First-principles data

crystal	case	functional	remark	result
10-cation-layer rutile (P42/mnm) TiO2(001) slab in vacuum	bare	PBEsol in Quantum ESPRESSO on r²SCAN+rVV10 geometries	not checked against measurements	surface energy (mean of both faces) 1.34 J/m2
one carbon atom incorporated on the iridium sublattice of IrSi at 0.6 Å below the silicon-terminated (011) face	axes b < a < c, C relaxes off the site	rev-vdW-DF2	-	height of C above the clean surface's top atoms -0.22 Å; displacement of C from the lattice site 1.54 Å; distance from C to the nearest Si 1.85 Å; distance from C to the nearest Ir 1.92 Å; Bader charge of C -1.44 e; largest displacement of a host atom 0.44 Å
N2 adsorbed on Ru(0001) already carrying 11.8 F adatoms per square nanometre	1.02 nm² cell	optB88-vdW//rev-vdW-DF2	the same calculation in rev-vdW-DF2 missed its lab check on clean surfaces	adsorption energy (negative if bound) -0.41 eV; change in adsorption energy from the clean surface (positive if weaker) 0.32 eV
F-terminated m-HfO2(-111) (18.3 F nm⁻²)	reaction Hf(OCH3)3* + F* + CH3OH(g) → Hf(OCH3)4* + HF(g) at a top Hf atom (originally bonded to already come out onto the surface, 6.3 Å from its site, and has 6 F), in a rebuilt form of the surface, 1.31 nm² cell	r²SCAN+rVV10	not checked against measurements; includes a rearrangement of the surface; the surface has many rebuilt forms, and lower ones may exist; the surface is metastable, as it has a lower form	reaction energy of the ligand's uptake 0.22 eV